We ran r2SCAN on Ca₂Rh₃PdSn₄ (P4̄m2) and found that its electronic DOS at the Fermi energy is 0.67 per eV per atom. When MnB (Cmcm) is calculated with r2SCAN, the electronic DOS at the Fermi energy is 0.31 per eV per atom. We ran r2SCAN+rVV10 on Mg3InBi (Cmcm) and found that its electronic DOS at the Fermi energy is 0.31 per eV per atom. We ran r2SCAN on Y₂Ir₂Cu (C2/c) and found that its electronic DOS at the Fermi energy is 0.46 per eV per atom. When La₂Ni₃AgSb₄ (P4̄m2) is calculated with r2SCAN, the electronic DOS at the Fermi energy is 0.35 per eV per atom. When Ti₂RhGe₂ (C2/m) is calculated with r2SCAN, the electronic DOS at the Fermi energy is 0.69 per eV per atom. When Ba₃Au₄As₄ (C2/m) is calculated with r2SCAN+rVV10, the electronic DOS at the Fermi energy is 0.15 per eV per atom. We ran r2SCAN on CaAl₅ (P6/mmm) and found that its electronic DOS at the Fermi energy is 0.36 per eV per atom. When Y2MgCo5B2 (P4/mbm) is calculated with r2SCAN, the electronic DOS at the Fermi energy is 0.49 per eV per atom. We ran r2SCAN on Y₂Zn₁₅Ga₂ (R3̄m) and found that its electronic DOS at the Fermi energy is 0.21 per eV per atom. When Ta₂NbMoS₈ (Pmm2) is calculated with r2SCAN+rVV10, the electronic DOS at the Fermi energy is 0.22 per eV per atom. When Zr₃Co₂Pd (P4/mmm) is calculated with r2SCAN, the electronic DOS at the Fermi energy is 0.68 per eV per atom.